Compound; Space group; Case; Theory; Shortest hydrogen-niobium distance [Å]; Shortest hydrogen-nitrogen distance [Å]; H offset from the nearest ideal Nb position [Å]; Jump length of H [Å]
trigonal diniobium nitride (Nb₂N); P3̄1m; migration of the hydrogen interstitial, H surrounded by 4 Nb and 3 N at the rate-determining saddle point for three-dimensional diffusion; r²SCAN; 1.81; 2.13; 1.75; 2.77